We ran ωB97X-D3(BJ) on the product complex of the gas-phase protolysis MoO2(acac)2 + HI → MoO2(acac)I + Hacac (singlet; Hacac: acetylacetone (enol), acac: acetylacetonate) and found that its d(Mo–O) for the bond broken by the reaction is 2.40 angstrom, its Mo-O Mayer bond order (bond broken by the reaction) is 0.17, its d(H–I) for the bond broken by the reaction is 4.09 angstrom, its H-I Mayer bond order (bond broken by the reaction) is 0.00, its distance between the Mo and I atoms that become bonded in the reaction is 2.68 angstrom and its MBO of the Mo–I bond that forms in the reaction is 1.06.
When the transition state of the gas-phase protolysis MoO2(acac)2 + H2O2 → MoO2(acac)(OOH) + Hacac (singlet path; Hacac: acetylacetone (enol), acac: acetylacetonate) is calculated with ωB97X-D3(BJ), the Mo-O distance (breaking bond) is 2.09 angstrom, the Mayer bond order for the Mo-O bond being cleaved is 0.45, the H-O distance (breaking bond) is 1.16 angstrom, the Mayer bond order for the H-O bond being cleaved is 0.57, the distance between the Mo and O atoms of the bond being made is 2.07 angstrom and the forming-bond Mo-O Mayer BO is 0.61.
We ran ωB97X-D3(BJ) on the gas-phase ligand exchange MoO2(acac)2 + BH3 → MoH(O)2(acac) + BH2OC(CH3)(CHC(CH3)(O)) (acac: acetylacetonate) and found that its R_Mo–O (reacting bond in reactant 1) is 2.00 angstrom, its MBO of the reacting Mo–O bond in reactant 1 is 0.95, its Hirshfeld partial charge on the Mo atom of the first reactant is 0.93 e, its R_B–H (reacting bond in reactant 2) is 1.20 angstrom, its Mayer bond order in reactant 2 of the B–H bond involved in the reaction is 0.98 and its Hirshfeld atomic charge q(B) in the second reactant is 0.18 e.
We ran B3LYP-D4/C-PCM on the second transition state of Mo-O bond breaking during aqueous etching of MoO3 with HBr (modeled by the MoO2(OH)-OMoO2OH cluster) (3 further explicit waters, etchant at 1 mol/L, its parts already together, a path on which the metal first binds the new group; at this point: Mo-O breaks) (remark: the vibrations don't confirm a saddle) and found that its Mo(central)–O(leaving) bond length is 3.146 angstrom.